Computed values

Formula & System & Method & Remark & Work function [eV] & Change in work function from the unmodified surface [eV] \\
\hline
initially clean Rh(100) after adsorption of 0.9 Br atoms per nm² & 1.15 nm² cell & rev-vdW-DF2//r²SCAN+rVV10 & r2SCAN+rVV10 missed its lab check on level shifts & 5.22 & -0.16 \\